We ran PBEsol on trigonal hafnium niobium vanadium nitride (HfNbVN₃) [P312] and found that its magnetization M is 0.08 Bohr magnetons per atom. When WAu4 [R-3m] is calculated with PBEsol (remark: without LO-TO splitting), the maximum zone-center phonon frequency (no LO-TO splitting) is 170 cm^-1. We ran SevenNet-l3i5 (machine-learned potential) on Ag2CuSiS4 [I-4] and found that its lowest ω_opt(Γ) (< 0 if imaginary) is 25.94 cm^-1. We ran r²SCAN+rVV10 on rhombohedral strontium lanthanum titanium oxide (SrLa₂TiO₆) [R3̄] (remark: doubtful) and found that its average electron effective mass is 1.96 m₀.